Compound, Space group, Theory, Remark, Magnetic moment [μB per atom]
orthorhombic BaYCuS₃, Cmcm, HSE06, -, 0.0
hexagonal V₂CS, P6₃/mmc, r²SCAN, the magnetic order is undecided, 0.0
tetragonal RhCd₂, I4/mmm, r²SCAN, -, 0.0
tetragonal SrMg₃Tl, I4mm, r²SCAN, -, 0.0
tetragonal Cs₄BaAs₂, P4₂/mcm, r2SCAN+rVV10, -, 0.0
orthorhombic Y₄B₅C₄, Immm, r²SCAN, -, 0.0
Cs2LiBiO4, P21/m, r²SCAN, -, 0.0
orthorhombic Y₂Se₃, Cmcm, r2SCAN+D4, -, 0.0
tetragonal YPt₂Al₂, I4/mmm, PBE, -, 0.0
rhombohedral Ca₃Cu₂S₂F₄, R3̄m, optB86b-vdW, -, 0.0
hexagonal Na₂SrPb, P6₃/mmc, r²SCAN, -, 0.0
Nb2ReRu, Fm-3m, r²SCAN, -, 0.0
orthorhombic Hg₂CdBr₆, C222, rev-vdW-DF2, -, 0.0
Tc2Os6IrC, P3m1, r²SCAN, -, 0.0
hexagonal UIr₃B₂, P6/mmm, r²SCAN, the magnetic order is undecided, 0.0
CoO2H, Pnnm, r2SCAN+U, -, 0.0
rhombohedral BaHf₃P₄, R3̄m, PBE, -, 0.0
tetragonal BiTh₂N₂, I4/mmm, PBEsol, -, 0.0
hexagonal YCdSi, P6̄m2, r²SCAN, -, 0.0
rhombohedral BaMg₄Hg₅, R3̄m, r2SCAN+rVV10, -, 0.0
chalcopyrite CuGaTe₂, -, r²SCAN, -, 0.0
cubic Ba₃AsBr₃, Pm3̄m, r2SCAN+rVV10, -, 0.0
trigonal Al(SeO₃)F, P3, r²SCAN, -, 0.0
orthorhombic Na₂Ca₃AuSb₃, Amm2, LAK, -, 0.0
rhombohedral Ca₂AsBr, R3̄m, r²SCAN, -, 0.0
orthorhombic YSeS, Cmcm, r2SCAN+rVV10, -, 0.0
monoclinic AgNO₃, P2₁/m, r2SCAN+rVV10, -, 0.0
RbBe2F5, P31m, r²SCAN, -, 0.0
orthorhombic SbOF₃, Cmc2₁, r2SCAN+rVV10, -, 0.0
hexagonal KBaAu₄, P6/mmm, r²SCAN, -, 0.0
PbSeO4, I41/a, r²SCAN, -, 0.0
orthorhombic Sr(OH)₂·H₂O, Pmc2₁, r²SCAN, -, 0.0